Simulation summary

PET-OMAD-S (machine-learned potential) gives trigonal C3Ge7Si2 (space group P3m1, no. 156) (remark: without LO-TO splitting) a maximum zone-center phonon frequency (no LO-TO splitting) of 687 cm⁻¹.
PBEsol gives cubic FeInNbRu (space group F-43m, no. 216) (remark: without LO-TO splitting) a maximum zone-center phonon frequency (no LO-TO splitting) of 233 cm⁻¹.